Task: estimate the rev-vdW-DF2 result for the reaction CHCCH* → CHC* + CH* on Ir(100).
Answer: TS bond distance of the cleaving C–C bond 1.75 Å, transition-state imaginary-mode wavenumber with immobile slab atoms, sign dropped 519 cm⁻¹, q_Bader(ads) at the TS -0.61 e and ΔZPE‡ (forward) -0.07 eV